Computed values

We ran PBEsol on trigonal AuAlTe<sub>2</sub> [P3m1] and found that its unit-cell edge length a is 4.428 Å, its unit-cell edge length c is 7.122 Å, its D<sub>calc</sub> is 6.581 g cm⁻³, its nearest-neighbor distance averaged over all atoms is 2.643 Å and its minimum atomic pair distance r<sub>min</sub> is 2.582 Å.
Measurements on InN (P63mc) find a band gap of 0.7 eV (approximate). When hexagonal InN is calculated with HSE06, the computed min. direct gap is 0.605 eV.